The (11-20) surface of Ag2PdSn (P-6m2) (9.0 Å film) was studied in PBEsol, where its density of states within about 0.2 eV of the Fermi level equals 0.541 states/eV per atom.

the NTiZr(100) surface (Pmmn, #59) (film thickness 9.5 Å) was studied in rMS-RPBEl, where its density of states within about 0.2 eV of the Fermi level equals 0.777 states/eV per atom.